Calculated properties

* TiMnO4 (Cccm), neutral manganese-site vacancy, 36-atom cell, from the pure elements: r2SCAN+rVV10 (remark: doubtful: it includes the strain energy of another functional's geometry) formation energy 9.5 eV
* RbGaHf2O6 (P4/mmm), neutral gallium antisite on the hafnium site, 30-atom cell, from the pure elements: MACE-MPA-0 (machine-learned potential) formation energy 6.7 eV
* MgLaNi2Si2 (P-3m1), neutral Mg-on-La antisite, 24-atom cell, from the pure elements: r2SCAN+SOC (remark: doubtful: it includes the strain energy of another functional's geometry) formation energy 2.6 eV
* Hf4ZrC4N (R3m), neutral Hf-on-Zr antisite, 40-atom cell, from the pure elements: SOGGA (remark: doubtful: it includes the strain energy of another functional's geometry) formation energy -0.1 eV
* ZrMoSi4C6 (Pmm2), neutral zirconium-site vacancy, 48-atom cell, from the pure elements: HSE (remark: doubtful: it includes the strain energy of another functional's geometry) formation energy 3.3 eV
* HgSnSe (Cmme), neutral tin-site vacancy, 24-atom cell, from the pure elements: HSE (remark: doubtful: it includes the strain energy of another functional's geometry) formation energy 0.8 eV
* Ag3Sn (P6_3/mmc), neutral tin antisite on the silver site, 24-atom cell, Sn-rich: r²SCAN formation energy 0.9 eV
* Ge4Si (C2/m), neutral silicon antisite on the germanium site (site 3 of 4), 30-atom cell, Si-rich: optB88-vdW formation energy 0.1 eV
* HgTl2SnI4 (C2/m), neutral interstitial helium, 24-atom cell, from the pure elements: HSE (remark: doubtful: it includes the strain energy of another functional's geometry) formation energy 0.4 eV
* K2FeO6I (Fm-3m), neutral iodine-site vacancy, 40-atom cell, from the pure elements: r2SCAN+rVV10 (remark: not the ground state) formation energy 8.4 eV
* Ba3SnS4 (Pmm2), neutral sulfur-site vacancy (next to 6 Ba), 32-atom cell, from the pure elements: PET-OMat-S (machine-learned potential) formation energy 4.1 eV
* W2RuCuAl4 (Pmm2), neutral aluminum-site vacancy (next to 6 Al, 2 Ru and 4 W), 32-atom cell, from the pure elements: r²SCAN formation energy 2.5 eV
* Al7PAs6 (R3m), neutral aluminum antisite on the arsenic site (site 5 of 6), 42-atom cell, from the pure elements: r²SCAN formation energy 4.3 eV
* Sc3SeS2 (Immm), neutral scandium-site vacancy (site 2 of 2), 30-atom cell, from the pure elements: HSE (remark: doubtful: it includes the strain energy of another functional's geometry) formation energy 0.4 eV
* Nb2AsP (C2), neutral niobium-site vacancy (site 2 of 4), 36-atom cell, from the pure elements: PET-MAD-S 1.6+D3(BJ) (machine-learned potential) formation energy 3.4 eV
* L21 Ni2CuSb, neutral copper antisite on the nickel site, 32-atom cell, from the pure elements: r²SCAN formation energy 0.5 eV